HSE06 predicts that the calcium–arsenic complex (Ca$_{Ga}$–As$_{N}$) in α-GaN (charge +2, spin 1/2, about C1 symmetry, nucleus: Ca with 6 N at 2.17 to 2.65 Å and 2 Ga at 2.55 to 2.66 Å, part of the defect, 2.76 Å from the atom with the most spin) (remark: the isotropic part lacks core polarization) has a smallest-magnitude principal value of the ⁴³Ca hyperfine tensor of -3.80 MHz, a ⁴³Ca hyperfine tensor eigenvalue of intermediate absolute value of -4.40 MHz and a largest-magnitude principal value of the ⁴³Ca hyperfine tensor of -4.83 MHz.